Relaxed structures from a DFT study of C2H4 adsorbed on Al/Rh-terminated RhAl(110) precovered with 11.9 Al per nm²

They can include metastable forms and reference structures, such as a clean host or a free molecule. Learned potentials proposed many of the starting structures, and made any amorphous part.

A slab (Al44C2H4Rh32), relaxed in rev-vdW-DF2 with the first 32 atoms held:
82
Lattice="10.3569 0 0 -3.4523 9.7646 0 0 0 25" pbc="T T F"
Rh 0.863 1.221 6
Al 3.452 1.221 6
Rh 6.042 1.221 6
Al 8.631 1.221 6
Al 0 3.662 6
Rh 2.589 3.662 6
Al 5.178 3.662 6
Rh 7.768 3.662 6
Rh -0.863 6.103 6
Al 1.726 6.103 6
Rh 4.315 6.103 6
Al 6.905 6.103 6
Al -1.726 8.544 6
Rh 0.863 8.544 6
Al 3.452 8.544 6
Rh 6.042 8.544 6
Al 0 0 8.114
Rh 2.589 0 8.114
Al 5.178 0 8.114
Rh 7.768 0 8.114
Rh -0.863 2.441 8.114
Al 1.726 2.441 8.114
Rh 4.315 2.441 8.114
Al 6.905 2.441 8.114
Al -1.726 4.882 8.114
Rh 0.863 4.882 8.114
Al 3.452 4.882 8.114
Rh 6.042 4.882 8.114
Rh -2.589 7.324 8.114
Al 0 7.324 8.114
Rh 2.589 7.324 8.114
Al 5.179 7.324 8.114
Rh 0.858 1.221 10.204
Al 3.45 1.218 10.231
Rh 6.037 1.224 10.233
Al 8.617 1.215 10.212
Al 0 3.674 10.213
Rh 2.593 3.658 10.228
Al 5.174 3.655 10.237
Rh 7.748 3.676 10.207
Rh -0.867 6.107 10.228
Al 1.726 6.091 10.213
Rh 4.335 6.089 10.207
Al 6.909 6.11 10.237
Al -1.724 8.546 10.231
Rh 0.868 8.544 10.204
Al 3.466 8.55 10.212
Rh 6.046 8.54 10.233
Rh 2.589 0 12.33
Rh 7.768 0 12.338
Rh 9.465 2.451 12.257
Rh 0.863 4.882 12.326
Rh 2.618 7.314 12.257
Al 0.01 0.044 12.399
Al 1.676 2.414 12.388
Rh 4.304 2.429 12.361
Al 6.909 2.462 12.417
Al 3.462 4.892 12.405
Rh 6.042 4.882 12.369
Al 8.621 4.872 12.404
Rh -2.578 7.335 12.361
Al 5.174 7.303 12.417
Al 0.05 7.35 12.388
Al 1.716 9.721 12.399
Al -0.209 3.569 14.445
Al 5.168 3.688 14.441
Al 6.915 6.076 14.441
Al 1.935 6.196 14.446
Al 3.366 1.126 14.508
Al 8.648 1.383 14.451
Al 3.435 8.382 14.451
Al -1.64 8.639 14.508
Al 2.382 3.639 14.824
Al -0.656 6.126 14.824
Al 6.052 1.079 14.871
Al 6.031 8.685 14.871
C 5.371 4.512 16.274
C 6.712 5.252 16.274
H 7.549 4.541 16.379
H 4.534 5.222 16.38
H 5.28 3.771 17.087
H 6.803 5.992 17.087

A slab (Al44C2H4Rh32), relaxed in rev-vdW-DF2 with the first 32 atoms held:
82
Lattice="10.3569 0 0 -3.4523 9.7646 0 0 0 25" pbc="T T F"
Rh 0.863 1.221 6
Al 3.452 1.221 6
Rh 6.042 1.221 6
Al 8.631 1.221 6
Al 0 3.662 6
Rh 2.589 3.662 6
Al 5.178 3.662 6
Rh 7.768 3.662 6
Rh -0.863 6.103 6
Al 1.726 6.103 6
Rh 4.315 6.103 6
Al 6.905 6.103 6
Al -1.726 8.544 6
Rh 0.863 8.544 6
Al 3.452 8.544 6
Rh 6.042 8.544 6
Al 0 0 8.114
Rh 2.589 0 8.114
Al 5.178 0 8.114
Rh 7.768 0 8.114
Rh -0.863 2.441 8.114
Al 1.726 2.441 8.114
Rh 4.315 2.441 8.114
Al 6.905 2.441 8.114
Al -1.726 4.882 8.114
Rh 0.863 4.882 8.114
Al 3.452 4.882 8.114
Rh 6.042 4.882 8.114
Rh -2.589 7.324 8.114
Al 0 7.324 8.114
Rh 2.589 7.324 8.114
Al 5.179 7.324 8.114
Rh 0.86 1.225 10.203
Al 3.457 1.233 10.25
Rh 6.018 1.231 10.248
Al 8.618 1.215 10.235
Rh 2.605 3.649 10.234
Al 0.006 3.665 10.226
Rh 7.755 3.671 10.219
Rh -0.85 6.089 10.206
Al 1.729 6.085 10.218
Rh 4.331 6.093 10.216
Al 6.907 6.103 10.215
Rh 0.869 8.54 10.202
Al -1.725 8.556 10.194
Al 3.454 8.554 10.23
Rh 6.025 8.558 10.21
Al 5.174 3.654 10.265
Rh 2.582 0.001 12.306
Rh -0.858 2.451 12.307
Rh -2.583 7.347 12.254
Al -0.031 7.327 12.334
Rh 2.579 7.294 12.301
Al 10.345 0.024 12.393
Al 1.705 2.403 12.385
Al 6.937 2.433 12.358
Al -1.707 4.887 12.41
Rh 0.902 4.879 12.373
Al 3.484 4.901 12.371
Rh 6.069 4.91 12.394
Al 5.168 7.334 12.375
Al 1.69 9.72 12.381
Rh 4.294 9.742 12.386
Rh 4.311 2.5 12.517
Al 6.878 6.265 14.381
Al 1.55 6.353 14.407
Al -1.714 8.584 14.431
Al 3.373 0.97 14.534
Al 8.662 1.455 14.493
Al -0.08 3.6 14.489
Al 5.63 3.647 14.477
Al 3.403 8.282 14.486
Al 6.068 1.005 14.796
Al 2.508 3.459 14.888
Al 5.955 8.715 14.985
Al -0.938 6.066 15.079
H 3.734 5.72 15.743
C 3.61 4.678 16.097
C 4.992 4.051 16.329
H 4.914 3.112 16.901
H 5.671 4.721 16.884
H 3.008 4.747 17.024

A slab (Al44C2H4Rh32), relaxed in rev-vdW-DF2 with the first 32 atoms held:
82
Lattice="10.3569 0 0 -3.4523 9.7646 0 0 0 25" pbc="T T F"
Rh 0.863 1.221 6
Al 3.452 1.221 6
Rh 6.042 1.221 6
Al 8.631 1.221 6
Al 0 3.662 6
Rh 2.589 3.662 6
Al 5.178 3.662 6
Rh 7.768 3.662 6
Rh -0.863 6.103 6
Al 1.726 6.103 6
Rh 4.315 6.103 6
Al 6.905 6.103 6
Al -1.726 8.544 6
Rh 0.863 8.544 6
Al 3.452 8.544 6
Rh 6.042 8.544 6
Al 0 0 8.114
Rh 2.589 0 8.114
Al 5.178 0 8.114
Rh 7.768 0 8.114
Rh -0.863 2.441 8.114
Al 1.726 2.441 8.114
Rh 4.315 2.441 8.114
Al 6.905 2.441 8.114
Al -1.726 4.882 8.114
Rh 0.863 4.882 8.114
Al 3.452 4.882 8.114
Rh 6.042 4.882 8.114
Rh -2.589 7.324 8.114
Al 0 7.324 8.114
Rh 2.589 7.324 8.114
Al 5.179 7.324 8.114
Rh 0.861 1.226 10.203
Al 3.457 1.233 10.25
Rh 6.018 1.231 10.248
Al 8.618 1.215 10.236
Rh 2.605 3.649 10.234
Al 0.007 3.665 10.226
Rh 7.755 3.671 10.219
Rh -0.85 6.089 10.206
Al 1.729 6.085 10.218
Rh 4.331 6.093 10.217
Al 6.907 6.103 10.215
Rh 0.868 8.54 10.202
Al -1.725 8.556 10.194
Al 3.454 8.554 10.23
Rh 6.025 8.558 10.21
Al 5.174 3.654 10.265
Rh 2.582 0.001 12.306
Rh -0.858 2.452 12.307
Rh -2.583 7.347 12.253
Al -0.031 7.327 12.335
Rh 2.579 7.293 12.301
Al 10.345 0.024 12.393
Al 1.706 2.403 12.386
Al 6.937 2.433 12.358
Al -1.707 4.887 12.411
Rh 0.902 4.879 12.371
Al 3.484 4.9 12.372
Rh 6.069 4.91 12.394
Al 5.168 7.334 12.375
Al 1.69 9.72 12.381
Rh 4.294 9.742 12.387
Rh 4.312 2.499 12.516
Al 6.878 6.265 14.381
Al 1.55 6.351 14.406
Al -1.714 8.584 14.431
Al 3.374 0.969 14.534
Al 8.663 1.456 14.493
Al -0.079 3.602 14.489
Al 5.629 3.647 14.476
Al 3.402 8.282 14.487
Al 6.069 1.006 14.795
Al 2.506 3.456 14.896
Al 5.953 8.716 14.985
Al -0.939 6.067 15.08
H 3.736 5.719 15.743
C 3.613 4.678 16.098
C 4.995 4.051 16.329
H 4.917 3.112 16.9
H 5.675 4.721 16.885
H 3.013 4.747 17.027

A slab (Al44C2H4Rh32), relaxed in rev-vdW-DF2 with the first 32 atoms held:
82
Lattice="10.3569 0 0 -3.4523 9.7646 0 0 0 25" pbc="T T F"
Rh 0.863 1.221 6
Al 3.452 1.221 6
Rh 6.042 1.221 6
Al 8.631 1.221 6
Al 0 3.662 6
Rh 2.589 3.662 6
Al 5.178 3.662 6
Rh 7.768 3.662 6
Rh -0.863 6.103 6
Al 1.726 6.103 6
Rh 4.315 6.103 6
Al 6.905 6.103 6
Al -1.726 8.544 6
Rh 0.863 8.544 6
Al 3.452 8.544 6
Rh 6.042 8.544 6
Al 0 0 8.114
Rh 2.589 0 8.114
Al 5.178 0 8.114
Rh 7.768 0 8.114
Rh -0.863 2.441 8.114
Al 1.726 2.441 8.114
Rh 4.315 2.441 8.114
Al 6.905 2.441 8.114
Al -1.726 4.882 8.114
Rh 0.863 4.882 8.114
Al 3.452 4.882 8.114
Rh 6.042 4.882 8.114
Rh -2.589 7.324 8.114
Al 0 7.324 8.114
Rh 2.589 7.324 8.114
Al 5.179 7.324 8.114
Rh 0.851 1.226 10.217
Al 3.462 1.226 10.204
Rh 6.068 1.202 10.232
Al -0.003 3.656 10.223
Rh 2.592 3.66 10.201
Al 5.176 3.651 10.204
Rh 7.779 3.653 10.216
Rh -0.867 6.106 10.207
Al 1.731 6.108 10.224
Rh 4.306 6.113 10.217
Al 6.909 6.117 10.213
Al -1.738 8.535 10.213
Rh 0.875 8.537 10.216
Rh 6.016 8.562 10.242
Al 8.629 1.218 10.258
Al 3.454 8.547 10.258
Rh 2.591 0.003 12.267
Rh 4.32 2.438 12.29
Rh 0.867 4.879 12.291
Rh 6.039 4.879 12.267
Rh -2.59 7.324 12.32
Al 0.037 0.025 12.39
Rh -0.852 2.447 12.39
Al 1.744 2.442 12.391
Al 6.925 2.488 12.385
Al -1.73 4.894 12.389
Al 3.458 4.866 12.391
Al -0.012 7.323 12.389
Rh 2.587 7.312 12.39
Al 5.167 7.28 12.39
Al 1.689 9.73 12.385
Rh 7.756 0.008 12.479
Al 3.36 1.127 14.439
Al 0.007 3.684 14.44
Al 5.236 3.779 14.439
Al 1.707 6.089 14.439
Al 8.746 1.302 14.513
Al 6.826 5.908 14.455
Al 3.413 8.409 14.513
Al -1.568 8.683 14.455
Al 5.938 1.294 14.629
Al 6.228 8.412 14.662
Al 2.642 3.625 14.986
Al -0.946 6.161 14.968
C 8.191 0.656 16.404
C 3.839 9.147 16.404
H 7.694 1.493 16.924
H 2.885 9.334 16.926
H 9.124 0.478 16.964
H 4.32 8.325 16.962

A slab (Al44Rh32), relaxed in rev-vdW-DF2 with the first 32 atoms held:
76
Lattice="10.3569 0 0 -3.4523 9.7646 0 0 0 25" pbc="T T F"
Rh 0.863 1.221 6
Al 3.452 1.221 6
Rh 6.042 1.221 6
Al 8.631 1.221 6
Al 0 3.662 6
Rh 2.589 3.662 6
Al 5.178 3.662 6
Rh 7.768 3.662 6
Rh -0.863 6.103 6
Al 1.726 6.103 6
Rh 4.315 6.103 6
Al 6.905 6.103 6
Al -1.726 8.544 6
Rh 0.863 8.544 6
Al 3.452 8.544 6
Rh 6.042 8.544 6
Al 0 0 8.114
Rh 2.589 0 8.114
Al 5.178 0 8.114
Rh 7.768 0 8.114
Rh -0.863 2.441 8.114
Al 1.726 2.441 8.114
Rh 4.315 2.441 8.114
Al 6.905 2.441 8.114
Al -1.726 4.882 8.114
Rh 0.863 4.882 8.114
Al 3.452 4.882 8.114
Rh 6.042 4.882 8.114
Rh -2.589 7.324 8.114
Al 0 7.324 8.114
Rh 2.589 7.324 8.114
Al 5.179 7.324 8.114
Rh 0.863 1.221 10.214
Al 3.455 1.225 10.226
Rh 6.042 1.221 10.22
Al 8.628 1.216 10.225
Al 0.003 3.666 10.226
Rh 2.588 3.662 10.221
Al 5.175 3.657 10.225
Rh 7.768 3.661 10.214
Rh -0.862 6.102 10.221
Al 1.723 6.099 10.226
Rh 4.315 6.103 10.214
Al 6.908 6.108 10.225
Al -1.729 8.54 10.226
Rh 0.863 8.544 10.214
Al 3.455 8.548 10.225
Rh 6.042 8.544 10.22
Rh 2.589 0 12.321
Rh 7.768 0 12.336
Rh -0.863 2.441 12.32
Rh 4.316 2.441 12.339
Rh 0.863 4.882 12.341
Rh 6.042 4.882 12.319
Rh -2.59 7.323 12.339
Rh 2.59 7.324 12.32
Al 0.006 0.008 12.4
Al 1.72 2.432 12.399
Al 6.91 2.45 12.401
Al 3.46 4.891 12.399
Al 8.623 4.873 12.399
Al 0.006 7.333 12.399
Al 5.173 7.314 12.401
Al 1.72 9.757 12.4
Al 3.386 1.127 14.468
Al 8.694 1.309 14.466
Al -0.066 3.566 14.471
Al 5.244 3.756 14.468
Al 6.839 6.009 14.469
Al 1.793 6.198 14.471
Al 3.389 8.455 14.466
Al -1.66 8.637 14.468
Al 6.039 1.223 14.937
Al 2.589 3.663 14.93
Al -0.863 6.102 14.93
Al 6.044 8.542 14.937
